Compound, Case, Method, Remark, new Cl–Hf bond length in the product [angstrom]
"HfO2(-111) (monoclinic, fluorinated surface, 18.3 F/nm²)", "ligand transfer F* + AlCl(CH3)2 → Cl* + AlF(CH3)2, which hands Cl to a top Hf atom (originally bonded to 5 F and 3 O; already with 2 Cl in place of as many F; already 2.8 Å from its original site), 1.31 nm² supercell", r2SCAN+rVV10, "the starting surface has a lower form; the surface is metastable, as it has a lower form", 2.49